Computed values

## tetragonal InGaTe5 [I-4]
HSE06 results
remark: doubtful: it includes the strain energy of another functional's geometry
mixing enthalpy with respect to I4/m Ga2Te5 and I4/m In2Te5: 4.714 meV atom⁻¹